DFT results

Task: estimate the GLLB-SC result for vacancy-ordered double perovskite Cs2TeCl6 (Fm-3m) (-2% biaxial strain in the (001) plane).
Answer: conduction-band effective mass 0.77 m0

Task: estimate the MS2 result for SiSn (#164).
Answer: volume 26.3 Å³/atom

Q: What does revPBE give for Fe₄CoNi₃ (#99) (+2.4% biaxial strain in the (100) plane)?
A: The near-Fermi-level density of states (DOS, window half-width ≈ 0.2 eV) is 0.974 states/eV per atom, the spin polarisation of the electronic states near the Fermi level is -57.43 % and the maximum spin magnetic moment on a single atom is 2.614 Bohr magnetons.

Task: estimate the PET-OMAD-S (machine-learned potential) result for HfSi5C6 (R3).
Answer: formation enthalpy -0.16 eV atom⁻¹

Q: What does MACE-MPA-0 (machine-learned potential) give for ZnAl₂P₂I₂ (#5) (-1% biaxial strain in the (001) plane)?
A: The energy difference ΔE with respect to the unstrained lattice is 1.045 meV per atom and the ⟨σ∥⟩ (tension positive) is -0.568 GPa.

Q: What does PET-OMat-S (machine-learned potential) give for Ga4PAs3 (Amm2) (+3% biaxial strain in the (001) plane)?
A: The min. optical phonon freq. at Γ (imag. as negative) is 60.30 cm-1.

Task: estimate the PBEsol result for Ga2AuBi3 (P6/mmm).
Answer: near-Fermi-level density of states (DOS, window half-width ≈ 0.2 eV) 0.483 states/eV per atom

Task: estimate the LDA result for Si₇C₆Ge (#160) (at 2 GPa).
Answer: near-Fermi-level density of states (DOS, window half-width ≈ 0.4 eV) 0.128 states/eV per atom

In experiments on unstrained TiO2 (anatase, I41/amd), the band gap is 3.15 eV.
Q: What does r²SCAN+SOC give for TiO₂ (#225) (on the lattice of ZrO2)?
A: The theoretical E_gap is 1.26 eV.

Q: What does LDA give for NiPt (#166)?
A: The a is 2.666 Å, the cell length c is 12.43 Å, the D_calc is 16.53 g/cm³ and the mean nearest-neighbour (NN) spacing is 2.580 Å.

Q: What does PBE give for InGaAl₂O₆ (#155) (R32 order with 100% unlike pairs) (remark: doubtful: it includes the strain energy of another functional's geometry)?
A: The total energy with respect to the R3-ordered phase is 22.87 meV per atom.

Task: estimate the PBE result for zinc-blende ZnS (+3% biaxial strain in the (001) plane, other dimensions held).
Answer: energy difference ΔE with respect to the unstrained lattice 16.57 meV per atom and ⟨σ∥⟩ (tension positive) 4.075 GPa

Q: What does HSEsol give for KAs₄O₆I (#191)?
A: The theoretical lowest direct bandgap is 4.071 eV.

Q: What does MACE-MPA-0 (machine-learned potential) give for Sc3In2N5 (I4/mmm) (+1.5% biaxial strain in the (110) plane, other dimensions held)?
A: The energy difference ΔE with respect to the unstrained lattice is 6.330 meV per atom and the ⟨σ∥⟩ (tension positive) is 5.336 GPa.

Task: estimate the LDA result for TaSiAs (#129) (+1% biaxial strain in the (001) plane).
Answer: theoretical E_gap 0.00 eV

Task: estimate the PET-OMAD-S (machine-learned potential) result for Ta₃NbWMo₃ (#35) (+1% biaxial strain in the (001) plane).
Answer: volume 16.5 Å³/atom